DFT results

Task: estimate the r²SCAN result for EuPdSn intermetallic in Pnma, No. 62.
Answer: Pd quadrupolar coupling magnitude 125 MHz, position of the highest-frequency peak in the palladium NQR spectrum 37.1 MHz, principal component of the electric field gradient at the tin site 9.91 ×10²¹ V/m² and EFG asymmetry parameter η at the Sn site 0.67

Q: What does r²SCAN give for Y2Ni2Sn intermetallic in Cmmm, No. 65?
A: The elastic stiffness constant C44 is 45.8 GPa, the elastic stiffness constant C55 is 39.5 GPa and the elastic stiffness constant C66 is 55.6 GPa.